Computed values

Within r2SCAN+rVV10, monoclinic Ta2MoReS4Te4 (Pm) (remark: doubtful: it includes the strain energy of another functional's geometry) is found to have a Mo3ReS4Te4–Ta3ReS4Te4 mixing energy (Pm endmembers as reference) of -25.63 meV/atom.